{"compound": "dissociative electron attachment to gas-phase PH2F yielding F⁻ and PH2", "method": "B2GP-PLYP-D3(BJ)//ωB97X-D3(BJ)", "remark": "not checked against measurements", "thermochemical threshold at 0 K [eV]": 1.31}
{"compound": "gas-phase dissociative electron attachment e⁻ + SiH3(CH2SiMe3) → SiH2(CH2SiMe3) + H⁻", "method": "PBE0-D3(BJ)//ωB97X-D3(BJ)", "remark": "not checked against measurements", "thermochemical threshold at 0 K [eV]": 3.10}
{"compound": "electron-impact cracking of ZrCl4(PH3) gas to ZrCl3(PH3)⁺ + Cl + 2e⁻", "method": "ωB97M-V//ωB97X-D3(BJ)", "remark": "not checked against measurements", "thermochemical threshold at 0 K [eV]": 11.17}
{"compound": "the gas-phase dissociative ionization e⁻ + In(SH)2 → In(SH) + SH⁺ + 2 e⁻", "method": "r²SCAN-D4//ωB97X-D3(BJ)", "remark": "not checked against measurements", "thermochemical threshold at 0 K [eV]": 11.91}
{"compound": "dissociative (e,2e) reaction of gas-phase ZrH2F2 leading to neutral ZrHF2 and the H⁺ ion", "method": "r²SCAN-D4//ωB97X-D3(BJ)", "remark": "not checked against measurements", "thermochemical threshold at 0 K [eV]": 16.67}
{"compound": "gas-phase dissociative electron attachment e⁻ + Si(O)HMe → SiHMe⁻ + O", "method": "ωB97M-V//ωB97X-D3(BJ)", "remark": "not checked against measurements", "thermochemical threshold at 0 K [eV]": 5.80}
{"compound": "gas-phase dissociative ionization e⁻ + SnMe(SiH3) → Sn(SiH3) + CH3⁺ + 2 e⁻", "method": "B2GP-PLYP-D3(BJ)//ωB97X-D3(BJ)", "remark": "not checked against measurements", "thermochemical threshold at 0 K [eV]": 12.01}
{"compound": "dissociative (e,2e) reaction of gas-phase HfCl2Br leading to neutral HfCl2 and the Br⁺ ion", "method": "ωB97M-V//ωB97X-D3(BJ)", "remark": "not checked against measurements", "thermochemical threshold at 0 K [eV]": 15.98}
{"compound": "gas-phase dissociative ionization e⁻ + GaMe(OiPr) → Ga(OiPr) + CH3⁺ + 2 e⁻", "method": "r²SCAN-D4//ωB97X-D3(BJ)", "remark": "not checked against measurements", "thermochemical threshold at 0 K [eV]": 11.06}
{"compound": "dissociative (e,2e) reaction of gas-phase PdH2 leading to neutral PdH and the H⁺ ion", "method": "ωB97M-V//ωB97X-D3(BJ)", "remark": "not checked against measurements; a species has a lower, rearranged form", "thermochemical threshold at 0 K [eV]": 14.53}
{"compound": "dissociative electron attachment to gas-phase SiHClBr2 yielding SiHClBr⁻ + Br", "method": "B2GP-PLYP-D3(BJ)//ωB97X-D3(BJ)", "remark": "not checked against measurements", "thermochemical threshold at 0 K [eV]": 1.51}
{"compound": "dipolar dissociation (DD) channel e⁻ + ZrCl2(OH)2 → [OH]⁻ + [ZrCl2(OH)]⁺ + e⁻ (gas phase)", "method": "PBE0-D3(BJ)//ωB97X-D3(BJ)", "remark": "not checked against measurements", "thermochemical threshold at 0 K [eV]": 11.03}
{"compound": "gas-phase dissociative ionization e⁻ + Te(tBu)F → TeF⁺ + tBu + 2 e⁻", "method": "PBE0-D3(BJ)//ωB97X-D3(BJ)", "remark": "not checked against measurements", "thermochemical threshold at 0 K [eV]": 11.19}
{"compound": "electron-impact cracking of HfCl(OH)3 gas to Hf(OH)3⁺ + Cl + 2e⁻", "method": "PBE0-D3(BJ)//ωB97X-D3(BJ)", "remark": "not checked against measurements", "thermochemical threshold at 0 K [eV]": 11.72}
{"compound": "gas-phase ion-pair formation e⁻ + GeH3Et → GeH3⁻ + C2H5⁺ + e⁻", "method": "PBE0-D3(BJ)//ωB97X-D3(BJ)", "remark": "not checked against measurements", "thermochemical threshold at 0 K [eV]": 9.64}
{"compound": "gas-phase ion-pair dissociation e⁻ + MoH2F → MoHF⁺ + H⁻ + e⁻", "method": "r²SCAN-D4//ωB97X-D3(BJ)", "remark": "not checked against measurements", "thermochemical threshold at 0 K [eV]": 10.59}
{"compound": "the gas-phase dissociative ionization e⁻ + WHCl4 → WHCl3 + Cl⁺ + 2 e⁻", "method": "B2GP-PLYP-D3(BJ)//ωB97X-D3(BJ)", "remark": "not checked against measurements", "thermochemical threshold at 0 K [eV]": 15.88}
{"compound": "gas-phase dissociative ionization e⁻ + SiMe(NH2)2 → SiMe(NH2) + NH2⁺ + 2 e⁻", "method": "r²SCAN-D4//ωB97X-D3(BJ)", "remark": "not checked against measurements", "thermochemical threshold at 0 K [eV]": 13.99}
{"compound": "electron-impact cracking of PtOBr gas to PtO⁺ + Br + 2e⁻", "method": "B2GP-PLYP-D3(BJ)//ωB97X-D3(BJ)", "remark": "not checked against measurements; a ground state's spin is unsure", "thermochemical threshold at 0 K [eV]": 12.73}
{"compound": "the gas-phase dissociative ionization e⁻ + PdF2 → PdF + F⁺ + 2 e⁻", "method": "r²SCAN-D4//ωB97X-D3(BJ)", "remark": "not checked against measurements; a ground state's spin is unsure", "thermochemical threshold at 0 K [eV]": 21.02}
{"compound": "the gas-phase ion-pair formation e⁻ + NbEtCl4 → NbEtCl3⁺ + Cl⁻ + e⁻", "method": "PBE0-D3(BJ)//ωB97X-D3(BJ)", "remark": "not checked against measurements", "thermochemical threshold at 0 K [eV]": 6.87}
{"compound": "gas-phase dissociative electron attachment e⁻ + Zn(tBu)2 → Zn(tBu) + tBu⁻", "method": "PBE0-D3(BJ)//ωB97X-D3(BJ)", "remark": "not checked against measurements", "thermochemical threshold at 0 K [eV]": 2.42}
{"compound": "gas-phase dissociative ionization e⁻ + nPrCHO → CH3CH2CHCHO⁺ (rearranged) + H + 2 e⁻", "system": "parent molecule: butanal", "method": "r²SCAN-D4//ωB97X-D3(BJ)", "thermochemical threshold at 0 K [eV]": 10.44}
{"compound": "gas-phase dissociative electron attachment e⁻ + Zn(OMe)2 → Zn(OMe)⁻ + OCH3", "method": "B2GP-PLYP-D3(BJ)//ωB97X-D3(BJ)", "remark": "not checked against measurements", "thermochemical threshold at 0 K [eV]": 1.92}
{"compound": "the gas-phase ion-pair formation e⁻ + CHF2Br → CF2Br⁺ + H⁻ + e⁻", "method": "B2GP-PLYP-D3(BJ)//ωB97X-D3(BJ)", "remark": "not checked against measurements", "thermochemical threshold at 0 K [eV]": 12.03}
{"compound": "gas-phase dissociative electron attachment e⁻ + InEt → In + C2H5⁻", "method": "ωB97M-V//ωB97X-D3(BJ)", "remark": "not checked against measurements", "thermochemical threshold at 0 K [eV]": 2.17}
{"compound": "gas-phase dissociative electron attachment e⁻ + CrCp2 → CrCp + Cp⁻", "method": "B2GP-PLYP-D3(BJ)//ωB97X-D3(BJ)", "remark": "not checked against measurements", "thermochemical threshold at 0 K [eV]": 2.12}
{"compound": "dissociative electron attachment to gas-phase SbCl3(OH2) yielding Cl⁻ and SbCl2(OH2)", "method": "B2GP-PLYP-D3(BJ)//ωB97X-D3(BJ)", "remark": "not checked against measurements", "thermochemical threshold at 0 K [eV]": -0.12}
{"compound": "gas-phase ion-pair formation e⁻ + SiMe3(O2CH) → SiMe2(O2CH)⁺ + CH3⁻ + e⁻", "method": "PBE0-D3(BJ)//ωB97X-D3(BJ)", "remark": "not checked against measurements", "thermochemical threshold at 0 K [eV]": 9.64}
{"compound": "EI fragmentation AlH(CF3) + e⁻ → [CF3]⁺ + AlH + 2e⁻ (gas phase)", "method": "B2GP-PLYP-D3(BJ)//ωB97X-D3(BJ)", "remark": "not checked against measurements", "thermochemical threshold at 0 K [eV]": 10.94}
{"compound": "dissociative (e,2e) reaction of gas-phase PtCl3 leading to neutral PtCl2 and the Cl⁺ ion", "method": "ωB97M-V//ωB97X-D3(BJ)", "remark": "not checked against measurements", "thermochemical threshold at 0 K [eV]": 14.82}
{"compound": "electron-impact cracking of GaHF2 gas to GaHF⁺ + F + 2e⁻", "method": "ωB97M-V//ωB97X-D3(BJ)", "remark": "not checked against measurements", "thermochemical threshold at 0 K [eV]": 13.32}